Computed values

Task: estimate the SevenNet-l3i5 (machine-learned potential) result for a neutral oxygen vacancy (4-fold site) in BaH4O3 (space group Pmc21) (32-atom cell, from the pure elements).
Answer: formation enthalpy 3.7 eV

Task: estimate the r²SCAN+SOC result for Al substituting for Sn in La4Sn3 (space group I-43d) (1 in 12).
Answer: density of electronic states g(E) within roughly 0.4 eV on either side of the Fermi level 0.564 states/eV per atom

Q: What does DFT-PBEsol give for the Ir8Pt (100) surface (space group I4/mmm) (8.1 Å film)?
A: The electron work function is 5.1 eV.

Task: estimate the mBEEF result for A15 V3Si (space group Pm-3n).
Answer: density of electronic states g(E) within roughly 0.4 eV on either side of the Fermi level 1.216 states/eV per atom

Task: estimate the MACE-MPA-0 (machine-learned potential) result for InBSb2 (space group P3m1).
Answer: lowest optical-branch frequency at the BZ center (negative for an imaginary mode) 55.27 cm^-1

Q: What does DFT (LDA) give for thallium incorporated on the indium sublattice in chalcopyrite CuInTe2 (1 in 10)?
A: The computed HOMO-LUMO gap is 0.000 eV.

Q: What does DFT-PBEsol give for CsRbNp2Cu2S6 (space group Amm2)?
A: The mean interatomic distance between rubidium and its 13 nearest neighbouring atoms is 3.647 angstrom.

Task: estimate the DFT-PBEsol result for the Co2PtNi2 (001) surface (space group C2/m) (4.0 Å film).
Answer: density of electronic states g(E) within roughly 0.2 eV on either side of the Fermi level 1.574 states/eV per atom, spin polarization P close to the Fermi level -73.37 % and maximum atom-resolved spin moment 2.041 μB

Q: What does optB88-vdW give for arsenic incorporated on the sulfur sublattice (site 6 of 8) in HfTi2SnS8 (space group P3m1) (1 in 24) (remark: doubtful: it includes the strain energy of another functional's geometry)?
A: The substitution energy is 2.1 eV.

Task: estimate the r²SCAN+SOC result for the YScIrZn (110) surface (space group F-43m) (4.7 Å film) (remark: doubtful: it includes the strain energy of another functional's geometry).
Answer: specific surface energy 1.1 J/m²

Q: What does DFT-PBEsol give for BaIrPtO6 (space group P312) (remark: doubtful)?
A: The C44 is 31.19 GPa, the Hill-averaged Poisson ratio is 0.347, the longitudinal wave velocity of the polycrystalline aggregate is 4.207 km/s, the aggregate shear-wave velocity VS is 2.038 km/s and the θD from the mean sound velocity is 276.8 K.

Task: estimate the rev-vdW-DF2 result for SnGeSe2S (space group P21).
Answer: E_form -0.4 eV/atom

Q: What does hybrid DFT (HSE06) give for the MgPb2Se3 (10-10) surface (space group P-3m1) (10.8 Å film)?
A: The electron affinity (EA) is 3.6 eV.

Q: What does DFT (r2SCAN) give for the (100) surface of Pt4ZnAl3 (space group I4/mmm) (6.0 Å film)?
A: The average nearest-neighbor distance is 2.536 angstrom, the film thickness (nucleus to nucleus) is 4.727 angstrom and the shortest nearest-neighbor distance is 2.465 angstrom.

Task: estimate the DFT (r2SCAN) result for the BaSn2Te3 (010) surface (space group P-1) (20.9 Å film).
Answer: IP 5.3 eV

Task: estimate the HISS result for nickel incorporated on the palladium sublattice in Pt5Pd3 (space group R-3m) (1 in 12).
Answer: density of electronic states g(E) within roughly 0.4 eV on either side of the Fermi level 0.471 states/eV per atom, spin polarization P close to the Fermi level -53.17 % and maximum atom-resolved spin moment 1.543 μB

Task: estimate the DFT (LDA) result for a neutral nitrogen self-interstitial in GaAlBN3 (space group Cmc21) (24-atom cell, from the pure elements) (remark: doubtful: it includes the strain energy of another functional's geometry).
Answer: formation enthalpy 1.9 eV

Q: What does DFT-PBEsol give for AgNiO2 (space group C2/c)?
A: The magnetic moment per atom is 0.2 Bohr magnetons per atom.

Task: estimate the DFT (r2SCAN) result for the Zr2Ru3PdSi3 (110) surface (space group Amm2) (5.3 Å film).
Answer: density of electronic states g(E) within roughly 0.2 eV on either side of the Fermi level 0.533 states/eV per atom

Task: estimate the hybrid DFT (HSE06) result for the Ta3WMo2 (100) surface (space group Cmmm) (6.9 Å film) (remark: doubtful: it includes the strain energy of another functional's geometry).
Answer: specific surface energy 3.0 J/m²

Task: estimate the DFT-PBEsol result for lutetium incorporated on the tin sublattice in kesterite-type Cu2ZnSnSe4 (1 in 4).
Answer: substitution energy -2.3 eV

Q: What does HSEsol+SOC give for the CsTiSeS2 (100) surface (space group P-1) (16.1 Å film)?
A: The IP is 5.5 eV.

Q: What does PET-OMAD-S (machine-learned potential) give for the orthorhombic PdGe (110) surface (4.5 Å film)?
A: The specific surface energy is 1.3 J/m².

Task: estimate the TASK result for CdZn3Se3Te (space group R3m).
Answer: hole conductivity effective mass (directional harmonic mean) 0.353 m0

Q: What does PBEsol+DMFT give for CoPdZn2 (space group P4/mmm)?
A: The computed band gap Eg is 0.0 eV.

Task: estimate the hybrid DFT (HSE06) result for the (110) surface of Ba2Pt3 (space group Cmce) (7.3 Å film).
Answer: electron work function 2.8 eV

Q: What does DFT-PBEsol give for Mg6Te5Se (space group C2/m)?
A: The E_form is -0.9 eV/atom.

Task: estimate the DFT-PBEsol result for Co substituting for Sn in NiAs-type IrSn (space group P63/mmc) (16.7% Co).
Answer: density of electronic states g(E) within roughly 0.4 eV on either side of the Fermi level 0.728 states/eV per atom, spin polarization P close to the Fermi level -27.16 %, net spin magnetic moment per cell 2.808 μB and maximum atom-resolved spin moment 2.041 μB

Q: What does BEEF-vdW give for a neutral Hf vacancy in Hf2ZrTiN2 (space group Amm2) (24-atom cell, from the pure elements) (remark: doubtful: it includes the strain energy of another functional's geometry)?
A: The formation enthalpy is 3.6 eV.

Q: What does PET-OMAD-S (machine-learned potential) give for TaNb2Si6 (space group C222)?
A: The E_form is -0.6 eV/atom.

Task: estimate the DFT (LDA) result for a two-dimensional (2D) nanosheet of AgC4N3 (space group Ima2) (2 layers).
Answer: hole conductivity effective mass (directional harmonic mean) 1.381 m0

Q: What does rVV10 give for Nb2VCr (space group C2)?
A: The density of electronic states g(E) within roughly 0.4 eV on either side of the Fermi level is 1.125 states/eV per atom.